According to GGA-PBEsol, tetragonal CoFe₃MnNi (P4mm) (+1.6% biaxial strain in (001), no Poisson relaxation) has a mean distance to the nearest neighbour of 2.441 Å, a shortest distance from Mn to its first shell of neighbours of 2.424 Å and a longest distance from Mn to its first shell of neighbours of 2.456 Å.

At the GGA-PBEsol level, monoclinic KOTl (C2/m) (uniaxial [010] strain of -3.6%, laterally clamped) shows a mean distance to the nearest neighbour of 2.438 Å, a shortest distance from Tl to its first shell of neighbours of 2.351 Å and a longest distance from Tl to its first shell of neighbours of 2.394 Å.

At the r²SCAN level, hexagonal C₂GaGeMo₄ (P6̄m2) (uniaxial [0001] strain of -4.5%, laterally clamped) shows a mean distance to the nearest neighbour of 2.238 Å, a shortest distance from Ge to its first shell of neighbours of 2.614 Å and a longest distance from Ge to its first shell of neighbours of 2.614 Å.

At the r²SCAN level, Hg2Cd3Se4Te (Imm2) (+2% biaxial strain in the (100) plane, other dimensions held) shows a mean distance to the nearest neighbour of 2.725 Å, a shortest distance from Cd to its first shell of neighbours of 2.701 Å and a longest distance from Cd to its first shell of neighbours of 2.843 Å.

According to r²SCAN, tetragonal CaPdSr₃ (I4mm) (with the lattice vectors of BaSr₃Pd) has a mean distance to the nearest neighbour of 2.983 Å and a mean distance from the Ca site to its first shell of neighbours of 2.856 Å.

At the r²SCAN level, CsCl-type InRh (+1% biaxial strain in (110), no Poisson relaxation) shows a mean distance to the nearest neighbour of 2.789 Å, a shortest distance from Rh to its first shell of neighbours of 2.789 Å and a longest distance from Rh to its first shell of neighbours of 2.807 Å.

At the GGA-PBEsol level, MgZr4Co5 (P4/mmm) (on the lattice of MgTi4Co5) shows a mean distance to the nearest neighbour of 2.540 Å and a mean distance from the Zr site to its 8 nearest neighbours of 2.563 Å.

At the HSE06+D3 level, CdI2-type SiS2 (P-3m1) (+2.25% shear strain between [0001] and [1-100]) shows a mean distance to the nearest neighbour of 2.287 Å, a shortest distance from S to its first shell of neighbours of 2.287 Å and a longest distance from S to its first shell of neighbours of 2.289 Å.

At the r²SCAN level, trigonal Bi₂MnO₆ (P3̄1m) (remark: not the ground state; doubtful) shows a mean distance to the nearest neighbour of 2.015 Å.

At the GGA-PBEsol level, trigonal HfIr₈Mg₃ (P3m1) (with the lattice vectors of Mg₃HfCo₈) shows a mean distance to the nearest neighbour of 2.472 Å and a mean distance from the Ir site to its first shell of neighbours of 2.494 Å.

At the GGA-PBEsol level, orthorhombic Co₃GeNi₃Si₅ (Pmm2) (-1.5% biaxial strain in (001), no Poisson relaxation) shows a mean distance to the nearest neighbour of 2.321 Å, a shortest distance from Ge to its first shell of neighbours of 2.326 Å and a longest distance from Ge to its first shell of neighbours of 2.821 Å.

According to r²SCAN, rhombohedral IrMg₂O₆Zn (R3) (strained +1.5% in shear between [112̄0] and [0001]) has a mean distance to the nearest neighbour of 1.963 Å, a shortest distance from Ir to its first shell of neighbours of 1.929 Å and a longest distance from Ir to its first shell of neighbours of 1.971 Å.

According to r²SCAN, trigonal Cl₆CsTaTl (P3m1) (+3% biaxial strain in (0001), no Poisson relaxation) has a mean distance to the nearest neighbour of 2.640 Å, a shortest distance from Tl to its first shell of neighbours of 3.207 Å and a longest distance from Tl to its first shell of neighbours of 3.686 Å.

At the r²SCAN level, rhombohedral CuHg₆ (R3̄m) (remark: doubtful: two programs disagree under PBEsol) shows a mean distance to the nearest neighbour of 2.865 Å.

At the r²SCAN level, monoclinic Ca₂GaIrO₆ (C2/m) (+1.5% biaxial strain in (010), no Poisson relaxation) shows a mean distance to the nearest neighbour of 2.059 Å, a shortest distance from Ir to its first shell of neighbours of 1.983 Å and a longest distance from Ir to its first shell of neighbours of 2.006 Å.

At the HSE06+D3 level, InGeTe3 (R-3) (-4.5% biaxial strain in the (0001) plane, other dimensions held) shows a mean distance to the nearest neighbour of 2.589 Å, a shortest distance from Te to its first shell of neighbours of 2.533 Å and a longest distance from Te to its first shell of neighbours of 2.533 Å.

At the r²SCAN level, hexagonal SeV (P6₃/mmc) (+2% biaxial strain in (0001), no Poisson relaxation) (remark: not the ground state) shows a mean distance to the nearest neighbour of 2.717 Å, a shortest distance from V to its first shell of neighbours of 2.717 Å and a longest distance from V to its first shell of neighbours of 3.099 Å.

According to HSE06+D3, rhombohedral B₄CCl₆O (R3m) (strained +4.5% in shear between [0001] and [112̄0]) has a mean distance to the nearest neighbour of 1.613 Å, a shortest distance from O to its first shell of neighbours of 1.132 Å and a longest distance from O to its first shell of neighbours of 1.132 Å.

At the r²SCAN level, orthorhombic CuInSbSe₄ (Imma) (with the lattice vectors of CuInSbS₄) shows a mean distance to the nearest neighbour of 2.381 Å and a mean distance from the Se site to its first shell of neighbours of 2.276 Å.

At the GGA-PBEsol level, cubic InPd₂Pr (Fm3̄m) (with the lattice vectors of PrAg₂In) shows a mean distance to the nearest neighbour of 3.037 Å and a mean distance from the Pd site to its 8 nearest neighbours of 3.037 Å.

At the GGA-PBEsol level, tetragonal AlCu₄GaMnZn (P4/mmm) (with the lattice vectors of MnCu₄ZnInGa) shows a mean distance to the nearest neighbour of 2.603 Å and a mean distance from the Al site to its 12 nearest neighbours of 2.671 Å.

At the GGA-PBEsol level, trigonal CoNi₄Ru₂Si₄ (P3m1) (with the lattice vectors of CoNi₄Ru₂Ge₄) shows a mean distance to the nearest neighbour of 2.408 Å and a mean distance from the Si site to its first shell of neighbours of 2.539 Å.

According to HSE, rhombohedral ordered AlP₀.₁₂₅As₀.₆₂₅Sb₀.₂₅ (R3m) (+1% biaxial strain in (112̄0), no Poisson relaxation) has a mean distance to the nearest neighbour of 2.483 Å, a shortest distance from As to its first shell of neighbours of 2.475 Å and a longest distance from As to its first shell of neighbours of 2.506 Å.

According to r²SCAN, cubic BaO₃Ti (Pm3̄m) (with the lattice vectors of BaTaO₃) has a mean distance to the nearest neighbour of 2.218 Å and a mean distance from the Ti site to its 6 nearest neighbours of 2.048 Å.